First-principles data

## Fr4BeBi2 (space group R-3m)
r2SCAN+rVV10 results
electron effective mass in the ab plane: 0.21 m₀
me*[001]: 0.22 m₀

## Tl2MnPuCl8 (space group P2/m)
r2SCAN+U+rVV10 results
effective mass mn* for electrons 3° away from the a axis: 16 m₀

## NH4OCN (space group P4/nmm)
r2SCAN+rVV10 results
electron effective mass in the ab plane: 0.54 m₀
me*[001]: 0.77 m₀

## Li2PbGeBr6 (space group R3)
r2SCAN+rVV10 results
electron effective mass in the ab plane: 1.3 m₀
me*[001]: 0.99 m₀

## PbHgNpBr6 (space group P-31c)
r2SCAN+rVV10 results
electron effective mass in the ab plane: 43 m₀

## CsMoO2Cl3 (space group Imma)
r2SCAN+rVV10 results
electron effective mass along the b axis: 1.2 m₀
electron effective mass along a: 5.4 m₀
me*[001]: 29 m₀

## C19H20O4 (space group P1)
r2SCAN+rVV10 results
effective mass mn* for electrons 2° away from the a axis: 14 m₀
electron effective mass at 11° from c*: 41 m₀

## Rb2Pt(IO3)6 (space group R-3)
DFT-r2SCAN results
electron effective mass in the ab plane: 16 m₀
me*[001]: 22 m₀

## C7H5CuN4S (space group P21/c)
r2SCAN+rVV10 results
electron effective mass along the b axis: 3.8 m₀
effective electron mass m*e (∥ [10−1]): 6.2 m₀
electron effective mass at 23° from c*: 10 m₀

## RbMgMnTe3 (space group P21/m)
r2SCAN+rVV10 results
electron effective mass along the b axis: 0.45 m₀
electron effective mass along a: 2.7 m₀
electron effective mass perpendicular to the ab plane: 16 m₀

## La2S3 (lanthanum sulfide) (space group C2/m)
r2SCAN+rVV10 results
effective electron mass m*e (∥ [101]): 0.58 m₀
electron effective mass along the b axis: 0.82 m₀
conduction-band effective mass at 2° from [10−1]: 0.88 m₀

## Ag6Mo2O7ClF3 (space group P3m1)
DFT-r2SCAN results
electron effective mass in the ab plane: 0.74 m₀
me*[001]: 1.4 m₀

## MgIn2VO6 (space group P1)
r2SCAN+U results
conduction-band effective mass at 21° from [110]: 1.7 m₀
conduction-band effective mass at 10° from [1−1−1]: 2.0 m₀
conduction-band effective mass at 23° from [01−1]: 7.4 m₀

## BiFeO4 (space group I41/a)
r2SCAN+U results
electron effective mass in the ab plane: 0.26 m₀
me*[001]: 0.13 m₀

## K3Rh2IrSe6 (space group C2/m)
DFT-r2SCAN results
electron effective mass along a: 0.33 m₀
electron effective mass along the b axis: 0.35 m₀
electron effective mass perpendicular to the ab plane: 0.62 m₀

## V3O5F3 (space group Cc)
r2SCAN+U results
me* at 7° from c: 1.7 m₀
electron effective mass along the b axis: 4.8 m₀
effective mass of conduction electrons along a direction inclined 7° to the reciprocal lattice vector a*: 6.5 m₀

## CdMn2SnO6 (space group R3)
r2SCAN+U results
electron effective mass in the ab plane: 1.7 m₀
me*[001]: 1.2 m₀

## Pb2GdSbO6 (space group C2/m)
DFT-r2SCAN results
conduction-band effective mass along the bc-plane normal: 0.26 m₀
electron effective mass along the b axis: 0.43 m₀
me*[001]: 0.69 m₀

## C18H16Cl2N4O2S2 (space group P-1)
r2SCAN+rVV10 results
conduction-band effective mass at 4° from [10−1]: 1.1 m₀
conduction-band effective mass at 26° from [1−11]: 6.6 m₀
effective electron mass at 20° to the b* axis: 18 m₀

## MgHg3Te4 (space group I-42m)
r2SCAN+rVV10 results
electron effective mass in the ab plane: 0.050 m₀
me*[001]: 0.054 m₀

## K3Tl3SnO8 (space group R-3m)
DFT-r2SCAN results
electron effective mass in the ab plane: 0.31 m₀
me*[001]: 0.51 m₀

## Na2PuF6 (space group Immm)
DFT-r2SCAN results
electron effective mass along a: 5.1 m₀

## C14H14ClNO4 (space group P-1)
r2SCAN+rVV10 results
me* at 2° from c: 1.4 m₀
effective mass of conduction electrons along a direction inclined 2° to the reciprocal lattice vector a*: 33 m₀

## β-copper(I) iodide (space group P-3m1)
r2SCAN+rVV10 results
electron effective mass in the ab plane: 0.31 m₀
me*[001]: 0.18 m₀
experiment: CuI (F-43m): electron mass 0.33 m_e, electron mass 0.33 m_e (weighted average over directions)